Computed values

We ran HSE06 hybrid DFT on trigonal Mg2SiO4 (P-3m1) and found that its calculated bandgap is 6.6 eV. In the lab, Mg2SiO4 (forsterite, Pnma) shows a band gap of 8.7 eV (300 K, normal-incidence specular reflectance).